Calculated properties

| Crystal | Symmetry | Theory | Remark | Energy of mixing from Sr2ZnO3 and Sr2CdO3 in the Immm structure [meV/atom] |
|---|---|---|---|---|
| Sr4ZnCdO6 | C2/m | AM05 | doubtful: it includes the strain energy of another functional's geometry | -2.318 |